compound; space group; method; AFM–PM transition temperature TN [K]; mean-field transition temperature TMF [K]; θCW [K]
BaCa4Co2N4; P4/ncc; r²SCAN; 12; 33; -81